DFT results

GaAlB3N5 [R3m, No. 160]
functional: DFT (r2SCAN)
softest optical mode frequency at q = 0 (negative if unstable): 131.7 cm-1

GaAlAsSb [R3m, No. 160], shear strain of +4.5% between the [11-20] and [0001] directions
functional: PET-OMat-S (machine-learned potential)
softest optical mode frequency at q = 0 (negative if unstable): 37.47 cm-1

NaYSeTe [R3m, No. 160]
functional: DFT (LDA)
softest optical mode frequency at q = 0 (negative if unstable): 110.3 cm-1

ordered Sc0.75In0.25N [Pm-3m, No. 221]
functional: DFT-PBEsol
softest optical mode frequency at q = 0 (negative if unstable): 158.4 cm-1
average lattice thermal conductivity at 300 K: 18.43 W/mK
directionally averaged lattice thermal conductivity at 300 K without isotope scattering: 18.45 W/mK

NaRbSeO4 [I-4]
functional: SevenNet-l3i5 (machine-learned potential)
softest optical mode frequency at q = 0 (negative if unstable): 28.22 cm-1

Cd3ZnSTe3 [R3m]
functional: DFT (r2SCAN)
softest optical mode frequency at q = 0 (negative if unstable): 25.02 cm-1
average lattice thermal conductivity at 300 K: 4.476 W/mK
basal-plane (⊥ c) lattice thermal conductivity at T = 300 K: 4.773 W/mK
directionally averaged lattice thermal conductivity at 300 K without isotope scattering: 4.557 W/mK

GeSnO3 [R-3c]
functional: MACE-MPA-0 (machine-learned potential)
softest optical mode frequency at q = 0 (negative if unstable): -154.4 cm-1

Ta2GaC [R3m]
functional: hybrid DFT (HSE06)
softest optical mode frequency at q = 0 (negative if unstable): 109.3 cm-1

V4RhAu3 [I4/mmm, No. 139], using the Ta4RhAu3 cell parameters
functional: SevenNet-0 (machine-learned potential)
remark: doubtful: it relaxed to a cell whose proportions differ from the given one's by over 8%
softest optical mode frequency at q = 0 (negative if unstable): -128.4 cm-1

SrTiF5 [C2/c, No. 15], at p = 4.5 GPa
functional: DFT (r2SCAN)
softest optical mode frequency at q = 0 (negative if unstable): 64.17 cm-1

NiC2N2SeS [Cm, No. 8], +3% strain along [010], no Poisson relaxation
functional: r2SCAN+rVV10
softest optical mode frequency at q = 0 (negative if unstable): 109.6 cm-1

Sb2Se2Te [R-3m, No. 166]
functional: DFT (LDA)
softest optical mode frequency at q = 0 (negative if unstable): 59.97 cm-1

TiSn3S6Te2 [P3m1, No. 156]
functional: HSE06+D3(BJ)
softest optical mode frequency at q = 0 (negative if unstable): 20.85 cm-1

Cu5Sn [R32, No. 155]
functional: MACE-MPA-0 (machine-learned potential)
softest optical mode frequency at q = 0 (negative if unstable): 79.17 cm-1

magnesium thioindate [I-42m, No. 121]
functional: PET-OMat-S+D3(BJ) (machine-learned potential)
softest optical mode frequency at q = 0 (negative if unstable): 75.96 cm-1

Cd3HgS2Se2 [P3m1]
functional: Stillinger-Weber (force field)
softest optical mode frequency at q = 0 (negative if unstable): 43.80 cm-1

NbPb2CGe2 [I-4m2, No. 119]
functional: DFT-PBEsol
softest optical mode frequency at q = 0 (negative if unstable): -53.68 cm-1

BaIrGe [P4/nmm, No. 129], -1.5% biaxial strain parallel to (001)
functional: DFT (r2SCAN)
softest optical mode frequency at q = 0 (negative if unstable): 63.80 cm-1

KRbMg3GeP4 [P2], -1.2% uniaxial strain along [001]
functional: DFT-PBEsol
softest optical mode frequency at q = 0 (negative if unstable): 56.70 cm-1

PbCaF4 [I41/amd, No. 141]
functional: DFT (r2SCAN)
softest optical mode frequency at q = 0 (negative if unstable): 82.84 cm-1

CaLiYIn [F-43m, No. 216], using the CaLiScIn cell parameters
functional: DFT-PBEsol
softest optical mode frequency at q = 0 (negative if unstable): 132.6 cm-1

Mn2HgSeTe2 [Cm, No. 8]
functional: DFT-PBEsol
remark: not the ground state
softest optical mode frequency at q = 0 (negative if unstable): 29.30 cm-1

K2NaNbO4 [I-4]
functional: DFT-PBEsol
softest optical mode frequency at q = 0 (negative if unstable): 84.75 cm-1
mean electronic dielectric constant ε∞: 2.655
mean long-wavelength refractive index: 1.629
birefringence n∥ − n⊥ relative to the optic axis: -0.016

BaMg2O3 [Immm], at 8 GPa
functional: DFT-PBEsol
softest optical mode frequency at q = 0 (negative if unstable): 125.1 cm-1
mean electronic dielectric constant ε∞: 3.882
mean long-wavelength refractive index: 1.970